With r2SCAN meta-GGA, we obtain for orthorhombic Si₇C (No. 38) (-3% biaxial strain in the (010) plane, other dimensions held) an electronic DOS in a window of about ±0.2 eV centered on the Fermi energy of 0.090 states/eV per atom, a ΔE vs. the undeformed cell of 25.55 meV atom⁻¹ and an average of the two in-plane principal stresses (tension taken as positive) of -8.097 GPa.

With r2SCAN meta-GGA, we obtain for tetragonal TiTa (No. 123) an electronic DOS in a window of about ±0.2 eV centered on the Fermi energy of 1.962 states/eV per atom and an average Fermi velocity of 3.788 10⁵ m/s.

Calculations on monoclinic AgIn (No. 12) with r2SCAN-L yield an electronic DOS in a window of about ±0.2 eV centered on the Fermi energy of 0.326 states/eV per atom and an average Fermi velocity of 12.02 10⁵ m/s.

Calculations on tetragonal MgYZr₂C (No. 123) with HSE06 hybrid DFT yield an electronic DOS in a window of about ±0.2 eV centered on the Fermi energy of 0.418 states/eV per atom.

With TASK, we obtain for tetragonal HfRh₂Fe (No. 123) (remark: not the ground state) an electronic DOS in a window of about ±0.2 eV centered on the Fermi energy of 0.624 states/eV per atom, an average Fermi velocity of 3.594 10⁵ m/s, a spin polarization near the Fermi level of -85.77 % and a largest atomic spin magnetic moment of 3.456 μ_B.

With DFT-LDA, we obtain for tetragonal HfCuGa₂ (No. 123) an electronic DOS in a window of about ±0.2 eV centered on the Fermi energy of 0.312 states/eV per atom and an average Fermi velocity of 6.765 10⁵ m/s.

With N12, we obtain for tetragonal TiPtAu (No. 129) an electronic DOS in a window of about ±0.2 eV centered on the Fermi energy of 0.461 states/eV per atom.

With GGA-PBEsol, we obtain for SrRuNiO6 (P312) an electronic DOS in a window of about ±0.2 eV centered on the Fermi energy of 0.554 states/eV per atom, a spin polarization near the Fermi level of 62.20 %, an arithmetic mean of the Voigt and Reuss shear moduli of 30.18 GPa, an aggregate Young's modulus Y (VRH) of 82.57 GPa, an elastic constant C11 of 197.4 GPa and an elastic constant C12 of 115.4 GPa.

Calculations on cubic Co₃MgC (No. 221) (on the lattice of Co3ZnC) with TASK yield an electronic DOS in a window of about ±0.2 eV centered on the Fermi energy of 0.441 states/eV per atom, a spin polarization near the Fermi level of -58.90 % and a largest atomic spin magnetic moment of 0.435 μ_B.

With HSE06 hybrid DFT, we obtain for orthorhombic Nb₄CN₃ (No. 35) an electronic DOS in a window of about ±0.2 eV centered on the Fermi energy of 0.351 states/eV per atom.

With r2SCAN meta-GGA, we obtain for Hf3Se2 (I4/mmm) an electronic DOS in a window of about ±0.2 eV centered on the Fermi energy of 0.290 states/eV per atom.

With AM05, we obtain for LaGa2 (Fd-3m) an electronic DOS in a window of about ±0.2 eV centered on the Fermi energy of 0.583 states/eV per atom.

With HSE06 hybrid DFT, we obtain for ZrCo2P2 (P-3m1) an electronic DOS in a window of about ±0.2 eV centered on the Fermi energy of 0.462 states/eV per atom.

Calculations on rhombohedral W₂VMoC₄ (No. 160) with HSE06 hybrid DFT yield an electronic DOS in a window of about ±0.2 eV centered on the Fermi energy of 0.478 states/eV per atom.

With DFT-LDA, we obtain for Ge3Si2C (I-4m2) (-1% biaxial strain in the (001) plane) an electronic DOS in a window of about ±0.2 eV centered on the Fermi energy of 0.041 states/eV per atom.

With GGA-PBEsol, we obtain for Ta3Mo4 (R3m) an electronic DOS in a window of about ±0.2 eV centered on the Fermi energy of 0.512 states/eV per atom, an arithmetic mean of the Voigt and Reuss shear moduli of 103.7 GPa, an aggregate Young's modulus Y (VRH) of 273.4 GPa, an elastic constant C11 of 383.0 GPa, an elastic constant C12 of 176.2 GPa and an elastic constant C13 of 196.0 GPa.

With r2SCAN meta-GGA, we obtain for rhombohedral AgTlSe₂ (No. 166) (+1.2% biaxial strain in the (11-20) plane) an electronic DOS in a window of about ±0.2 eV centered on the Fermi energy of 0.608 states/eV per atom, an average Fermi velocity of 4.782 10⁵ m/s, a ΔE vs. the undeformed cell of 1.744 meV atom⁻¹ and an average of the two in-plane principal stresses (tension taken as positive) of 0.962 GPa.

With BEEF-vdW, we obtain for orthorhombic RuNiCu₂Al₄ (No. 47) an electronic DOS in a window of about ±0.2 eV centered on the Fermi energy of 0.363 states/eV per atom.

Calculations on trigonal SnVS₃Se (No. 156) (on the lattice of SnTaS3Se) with rVV10 yield an electronic DOS in a window of about ±0.2 eV centered on the Fermi energy of 0.586 states/eV per atom, a spin polarization near the Fermi level of 77.37 % and a largest atomic spin magnetic moment of 1.208 μ_B.

With r2SCAN+SOC, we obtain for ZrSeTe (C2/m) (-1.6% uniaxial strain along [100]) an electronic DOS in a window of about ±0.2 eV centered on the Fermi energy of 0.105 states/eV per atom.

With r2SCAN+rVV10, we obtain for trigonal PtNiCuAl₃ (No. 156) an electronic DOS in a window of about ±0.2 eV centered on the Fermi energy of 0.236 states/eV per atom.

With HSE06 hybrid DFT, we obtain for tetragonal Ti₃Zn₂In (No. 123) an electronic DOS in a window of about ±0.2 eV centered on the Fermi energy of 0.759 states/eV per atom.

With DFT-LDA, we obtain for beta-GaTe an electronic DOS in a window of about ±0.2 eV centered on the Fermi energy of 0.016 states/eV per atom.

Calculations on Hf5Ni (P4/mmm) (on the lattice of Hf5Pd) with optB88-vdW yield an electronic DOS in a window of about ±0.2 eV centered on the Fermi energy of 1.085 states/eV per atom.

With WC, we obtain for cubic NbTiMn₄ (No. 216) (on the lattice of HfTiMn4) an electronic DOS in a window of about ±0.2 eV centered on the Fermi energy of 1.400 states/eV per atom, a spin polarization near the Fermi level of 4.37 % and a largest atomic spin magnetic moment of 0.601 μ_B.

Calculations on orthorhombic BaAu₂Si (No. 59) with HSE06 hybrid DFT yield an electronic DOS in a window of about ±0.2 eV centered on the Fermi energy of 0.385 states/eV per atom.

With HLE17, we obtain for orthorhombic Ti₃Ru (No. 71) (+2% biaxial strain in the (001) plane, other dimensions held) an electronic DOS in a window of about ±0.2 eV centered on the Fermi energy of 1.311 states/eV per atom and an average Fermi velocity of 2.382 10⁵ m/s.

With HISS, we obtain for monoclinic Ca₂HfZrAs₄ (No. 10) (on the lattice of Ca2HfZrP4) an electronic DOS in a window of about ±0.2 eV centered on the Fermi energy of 0.074 states/eV per atom.

Calculations on rhombohedral Ga₂Al₂BSb₅ (No. 160) with r2SCAN meta-GGA yield an electronic DOS in a window of about ±0.2 eV centered on the Fermi energy of 0.030 states/eV per atom.

With GGA-PBEsol, we obtain for orthorhombic Ag₄Cu (No. 71) an electronic DOS in a window of about ±0.2 eV centered on the Fermi energy of 0.254 states/eV per atom.

Calculations on monoclinic Mo₂ReSSe₅ (No. 8) with mBEEF yield an electronic DOS in a window of about ±0.2 eV centered on the Fermi energy of 0.532 states/eV per atom.

With SG4, we obtain for monoclinic In₃Se₂S₂ (No. 12) (-3% biaxial strain in the (001) plane) an electronic DOS in a window of about ±0.2 eV centered on the Fermi energy of 0.192 states/eV per atom.